Simulation summary

| Crystal | Symmetry | System | Method | Remark | Result |
|---|---|---|---|---|---|
| C-type Sc$_{2}$O$_{3}$ | - | interstitial Co (Co$_{i}$) | G₀W₀@r2SCAN + r2SCAN relaxation energies | a lower state may be missing; less sure for a partly filled d or f shell; a charge may not be stable; the host's gap may be too narrow; not converged with the cell's size; not checked against measurements | double acceptor level (2-/1-) above E$_{v}$ 6.14 eV; triple acceptor level (3-/2-) above E$_{v}$ 6.20 eV |
| ordered GeSe$_{0.25}$S$_{0.75}$ | P$\bar{1}$, No. 2 | Ir incorporated on the Ge sublattice (Ir$_{Ge}$), chemically ordered alloy, 2i lattice site, coordination shell of 2 S and 1 Se with mean radius 2.48 Å | DD-RSH-CAM | spin-orbit coupling matters here, and is left out; less sure for a partly filled d or f shell; a charge may not be stable | triple acceptor level (3-/2-) above E$_{v}$ 1.26 eV; triple acceptor level (3-/2-) below E$_{c}$ 0.31 eV |
| ordered Mg$_{0.5}$Zn$_{0.5}$O | Pmc2$_{1}$, No. 26 | interstitial K (K$_{i}$), atomically ordered alloy | DD-RSH-CAM + a hydrogenic model with r2SCAN's band mass | a lower state may be missing; the host's gap may be too wide; this method missed its lab check | donor level (0/1+) above E$_{v}$ 5.65 eV; donor ionization energy (0/1+) 0.08 eV |
| ordered Hf$_{0.5}$Zr$_{0.5}$O$_{2}$ | Pc, No. 7 | Sb incorporated on the Hf sublattice (Sb$_{Hf}$), net magnetization 0 μB (q = -3), 1 μB (q = -4), metastable geometry for q = -4 | HISS | one charge is never the lowest (negative U); the same atoms are lower as another defect; the host itself traps this carrier about as well; this method missed its lab check | transition level (4-/3-) above E$_{v}$ 6.26 eV; transition level (4-/3-) below E$_{c}$ 0.23 eV |
| ordered Mg$_{0.5}$Zn$_{0.5}$Se | P$\bar{4}$m2, No. 115 | As incorporated on the Se sublattice (As$_{Se}$), atomically ordered alloy | G₀W₀@r2SCAN + r2SCAN+rVV10 relaxation energies | a charge may not be stable; an unsure finite-size correction; the host's gap may be too narrow; not converged with the cell's size; not checked against measurements | transition level (2+/4+) above E$_{v}$ 0.39 eV |
| YAG (Y$_{3}$Al$_{5}$O$_{12}$) | Ia$\bar{3}$d, No. 230 | Pd incorporated on the Y sublattice (Pd$_{Y}$) | r2SCAN with HSE06 band edges | less sure for a partly filled d or f shell; an unsure finite-size correction; the carriers may be the host's own; a charge may not be stable; the host's gap may be too narrow | triple acceptor level (3-/2-) above E$_{v}$ 5.87 eV; triple acceptor level (3-/2-) below E$_{c}$ 0.38 eV |
| InGaZnO$_{4}$ | P2/m, No. 10 | vacancy–Sn defect pair (V$_{Ga}$–Sn$_{Ga}$), no cation disorder, net spin moment per supercell 2 μB in charge state 0 and 1 μB in charge state -1 | hybrid DFT (HSE06) | one charge is never the lowest (negative U); the spin is unsure | acceptor ionization energy (1-/0) 1.09 eV; acceptor level (1-/0) below E$_{c}$ 1.93 eV |
| diamond (C) | - | Pd substitutional (Pd$_{C}$), net spin moment: 3 μB for charge -1, 2 μB for charge -2 | DFT (r2SCAN) | one charge would lose its carrier to a band; this method missed its lab check | double acceptor level (2-/1-) above E$_{v}$ 4.60 eV; double acceptor level (2-/1-) below E$_{c}$ -0.25 eV |
| ordered In$_{0.75}$Al$_{0.25}$As | P$\bar{4}$3m, No. 215 | Cd incorporated on the Al sublattice (Cd$_{Al}$), atomically ordered alloy | r2SCAN+rVV10 with HSE06 band edges + a hydrogenic model with r2SCAN's band mass | spin-orbit coupling matters here, and is left out; this method missed its lab check | acceptor ionization energy (1-/0) 0.04 eV; acceptor level (1-/0) below E$_{c}$ 0.99 eV |
| an extra Ru atom in hydrogenated amorphous silicon carbonitride (SiCN:H) with 21% H | - | mean over cells' lowest sites | DFT (r2SCAN) | not checked against measurements; the glass is a bond-switching model; charge or spin leaves the guest in some cells; an electronic state is unsure; the guest binds to a flaw of the glass in some cells | donor level (0/1+) above E$_{v}$ 0.41 eV |
| O_i in a-Ga-Zn-O (Ga:Zn = 1:5) | - | where at net charge 0 the defect is a peroxide dumbbell, its two O ends bound to Zn at 2.01/2.05/2.08 Å and 2.00/2.14 Å respectively | DFT (r2SCAN) | a learned potential made the glass; not checked against measurements, and a related check on crystals missed; a single hole may be bound too weakly; one site in one model; includes a lasting rearrangement of the glass; a lower form of another sort isn't counted | double acceptor level (2-/1-) above E$_{v}$ 0.10 eV |
| hafnon (HfSiO$_{4}$) | - | La–F defect pair (La$_{Hf}$–F$_{O}$), most stable geometry for each charge state | DD-r2SCAN | not checked against measurements | donor level (0/1+) above E$_{v}$ 0.94 eV; pressure coefficient of ε(+1/0) − E$_{V}$ -7 meV/GPa; pressure coefficient of the depth of the (+1/0) charge transition level below the conduction band edge 31 meV/GPa |
| α-GaN | - | Mn–Li defect pair (Mn$_{Ga}$–Li$_{Ga}$), most stable geometry for each charge state | hybrid DFT (HSE06) | not checked against measurements | double acceptor level (2-/1-) above E$_{v}$ 1.85 eV; pressure coefficient of ε(-1/-2) − E$_{V}$ 17 meV/GPa; pressure coefficient of the depth of the (-1/-2) charge transition level below the conduction band edge 21 meV/GPa |
| bixbyite In$_{2}$O$_{3}$ | Ia$\bar{3}$, No. 206 | interstitial N (N$_{i}$), net spin moment: 2 μB for charge +1, 1 μB for charge 0 | HISS | this method missed its lab check | donor level (0/1+) above E$_{v}$ 2.72 eV; donor ionization energy (0/1+) 0.83 eV |
| interstitial O in amorphous In-Ga-Zn oxide (In:Ga:Zn = 2:3:1) | - | at a site where it rests at charge 0 as a peroxide ion, with O bonded to Ga at 2.09 Å, In at 2.26 Å, In at 2.42 Å, and O bonded to In at 2.18 Å, In at 2.28 Å | hybrid DFT (HSE06) | a learned potential made the glass; not checked against measurements, and a related check on crystals missed; one site in one model; includes a lasting rearrangement of the glass | transition level (2-/0) above E$_{v}$ 1.61 eV |
| α-quartz SiO$_{2}$ | P3$_{2}$21, No. 154 | O–Hf defect pair (O$_{i}$–Hf$_{Si}$), most stable geometry for each charge state | hybrid DFT (HSE06) | not checked against measurements | acceptor ionization energy (1-/0) 3.53 eV; pressure coefficient of ε(0/-1) − E$_{V}$ 14 meV/GPa; pressure coefficient of the depth of the (0/-1) charge transition level below the conduction band edge 91 meV/GPa |
| 4H-SiC | - | Mg–B defect pair (Mg$_{Si}$–B$_{Si}$), Si_k–Si_k site pair, M(q = -2) = 1 μ_B, M(q = -3) = 0 μ_B, with the q = -3 state metastable | hybrid DFT (HSE06) | the pair isn't bound at some charges | triple acceptor level (3-/2-) above E$_{v}$ 2.13 eV; triple acceptor level (3-/2-) below E$_{c}$ 1.01 eV |
| monoclinic ZrO$_{2}$ | - | Se incorporated on the O sublattice (Se$_{O}$), 4-coordinate O site, mean O–Zr bond length 2.21 Å, spin-only moments 1 μB (charge +5) and 0 μB (charge +4) | DD-r2SCAN | it has rearranged away from the named sites; one charge is never the lowest (negative U); an unsure charge correction; the host itself traps this carrier about as well | transition level (4+/5+) above E$_{v}$ 0.58 eV; transition level (4+/5+) below E$_{c}$ 5.43 eV |
| 2H-AlN | - | vacancy–Ga defect pair (V$_{N}$–Ga$_{Al}$), net spin moment: 0 μB for charge +3, 1 μB for charge +2 | DFT (r2SCAN) | this method missed its lab check | triple donor level (2+/3+) above E$_{v}$ 0.20 eV; triple donor level (2+/3+) below E$_{c}$ 4.71 eV |
| stibnite Sb$_{2}$S$_{3}$ | - | Ag incorporated on the Sb sublattice (Ag$_{Sb}$), Wyckoff 4c, CN = 6 (S), d$_{avg}$ = 2.84 Å | r2SCAN+rVV10 with HSE06 band edges | less sure for a partly filled d or f shell; a charge may not be stable | acceptor ionization energy (1-/0) 0.44 eV; acceptor level (1-/0) below E$_{c}$ 1.39 eV; double acceptor level (2-/1-) above E$_{v}$ 0.60 eV; double acceptor level (2-/1-) below E$_{c}$ 1.22 eV |
| A-type La$_{2}$O$_{3}$ | - | O–Hf defect pair (O$_{i}$–Hf$_{La}$), most stable geometry for each charge state | hybrid DFT (HSE06) | not checked against measurements | double donor level (1+/2+) above E$_{v}$ 0.52 eV; pressure coefficient of ε(+2/+1) − E$_{V}$ -24 meV/GPa; pressure coefficient of the depth of the (+2/+1) charge transition level below the conduction band edge 29 meV/GPa |
| single interstitial Sb atom in a-Si$_{3}$N$_{4}$ | - | average of the lowest-energy sites of the cells | DD-PBE0 on r2SCAN geometries | not checked against measurements; a learned potential made the glass; charge or spin leaves the guest in some cells; the guest binds to a flaw of the glass in some cells | donor level (0/1+) above E$_{v}$ 2.62 eV |
| Si-I | - | Sb–Au defect pair (Sb$_{Si}$–Au$_{Si}$), most stable geometry for each charge state | DFT (r2SCAN) | the spin is unsure | acceptor ionization energy (1-/0) 0.58 eV; pressure coefficient of ε(0/-1) − E$_{V}$ 4 meV/GPa; pressure coefficient of the depth of the (0/-1) charge transition level below the conduction band edge -21 meV/GPa |
| orthorhombic SrBi$_{2}$Ta$_{2}$O$_{9}$ | Cmc2$_{1}$, No. 36 | Ga incorporated on the Sr sublattice (Ga$_{Sr}$) | hybrid DFT (HSE06) | the host's gap is unsure; this method missed its lab check | transition level (1-/1+) above E$_{v}$ 3.05 eV; transition level (1-/1+) below E$_{c}$ 0.71 eV |
| paratellurite (TeO$_{2}$) | - | K incorporated on the Te sublattice (K$_{Te}$) | r2SCAN with HSE06 band edges | the host's gap may be too narrow; the carriers probably lie mostly on the host's atoms | transition level (1-/1+) above E$_{v}$ 1.38 eV; transition level (1-/1+) below E$_{c}$ 2.79 eV; transition level (3-/1-) above E$_{v}$ 1.53 eV; transition level (3-/1-) below E$_{c}$ 2.63 eV |
| Ga adsorbed on free-standing single-layer 2H-WS$_{2}$ | - | - | dielectric-dependent range-separated hybrid r2SCAN | depends on the cell's size; such values missed their lab check | acceptor ionization energy (1-/0) 2.99 eV; acceptor level (1-/0) below E$_{c}$ -0.07 eV; charge-state transition energy E(0/-1) on the absolute vacuum scale -3.44 eV |
| α-Al2O3 | R-3c | Mg on Al's site next to interstitial H, net spin 0 μB at charge 0 and 1 μB at charge -1, in a metastable form at charge 0 | DD-r2SCAN | one charge is never the lowest (negative U) | acceptor ionization energy (1-/0) 7.39 eV; acceptor level (1-/0) below E$_{c}$ 2.76 eV |
| Bi3SbTe6 | R-3m | interstitial B, an ordered alloy | DD-RSH-CAM | a lower state may be missing; spin-orbit coupling matters here, and is left out; a charge may not be stable; this method missed its lab check | transition level (1+/3+) above E$_{v}$ 0.26 eV; transition level (1+/3+) below E$_{c}$ 0.30 eV |
| ordered Sc$_{0.125}$Al$_{0.875}$N | Cm, No. 8 | interstitial Au (Au$_{i}$), atomically ordered alloy | G₀W₀@r2SCAN + r2SCAN relaxation energies | a lower state may be missing; spin-orbit coupling matters here, and is left out; less sure for a partly filled d or f shell; a charge may not be stable; the host's gap may be too narrow; not converged with the cell's size; not checked against measurements | double acceptor level (2-/1-) above E$_{v}$ 5.53 eV |
| α-As$_{2}$Se$_{3}$ | - | Be incorporated on the As sublattice (Be$_{As}$), Wyckoff position 4e, coordinated by 3 Se at 2.42 Å on average | DD-RSH-CAM | this method missed its lab check | transition level (1-/1+) above E$_{v}$ 0.57 eV; transition level (1-/1+) below E$_{c}$ 1.59 eV |
| zinc-blende GaAs | F-43m | Se on As's site next to a vacancy of Ga, in its lowest form at each charge | DD-r2SCAN | - | double acceptor level (2-/1-) above E$_{v}$ 0.52 eV; pressure coefficient of ε(-1/-2) − E$_{V}$ -7 meV/GPa; pressure coefficient of the depth of the (-1/-2) charge transition level below the conduction band edge 121 meV/GPa |
| rutile SnO$_{2}$ | - | N–In defect pair (N$_{O}$–In$_{Sn}$), most stable geometry for each charge state | DFT (r2SCAN) | the pair may not be bound; its two charges lie on unlike sites or axes; not checked against measurements | transition level (1-/3+) above E$_{v}$ 0.49 eV; pressure coefficient of ε(+3/-1) − E$_{V}$ -5 meV/GPa; pressure coefficient of the depth of the (+3/-1) charge transition level below the conduction band edge 58 meV/GPa |